Calculations on Nb3CrC2N2 in P3m1, no. 156 (same cell size and shape as Nb3MoC2N2) with r2SCAN yield an average distance from each atom to its closest neighbor of 2.174 angstrom and an average distance from the Cr site to its 6 nearest neighbors of 2.136 angstrom.
With HSE06, we obtain for Zr4PtCu in I422, no. 97 (remark: doubtful: it includes the strain energy of another functional's geometry) a formation energy per atom of -0.5 eV atom⁻¹.
With PET-MAD-S 1.6 (machine-learned potential), we obtain for D019 Ti3Sn in P63/mmc, no. 194 (+0.75% [0001] uniaxial strain) a strain energy per atom of 0.487 meV/atom and a σ_uniaxial (tensile > 0) of 1.187 GPa.
With r2SCAN, we obtain for Pt3Te2 in R32, no. 155 ((11-20)-plane biaxial strain: -1.5%) a c-axis length of 7.956 angstrom, a calculated density of 13.31 g/cc, an average distance from each atom to its closest neighbor of 2.641 angstrom, a shortest Te–neighbor distance in the first coordination shell of 2.637 angstrom, a maximum distance from Te to its first-shell neighbors of 2.727 angstrom and a (11-20) out-of-plane strain of 1.593 %.